Simulation summary

## hexagonal TaP (space group P6̄m2)
PBEsol results
phonon-limited resistivity at 300 K along the best direction, with spin-orbit coupling: 16.97 μΩ cm
ratio of the highest to the lowest resistivity by direction, with spin-orbit coupling: 2.24
phonon-limited resistivity at 77 K by Ziman's formula, with spin-orbit coupling: 2.89 μΩ cm
rise of the phonon-limited resistivity with temperature at 300 K, with spin-orbit coupling: 0.413 % per K
Drude lifetime of the electrons at 300 K, with spin-orbit coupling: 63.5 fs
plasma energy in PBEsol, with spin-orbit coupling: 1.69 eV

## B2 AlIr
PBEsol results
phonon-limited resistivity at 300 K along the best direction, with spin-orbit coupling: 4.66 μΩ cm
ratio of the highest to the lowest resistivity by direction, with spin-orbit coupling: 1
resistivity at 300 K of a square wire 8 nm wide, with spin-orbit coupling: 40.0 μΩ cm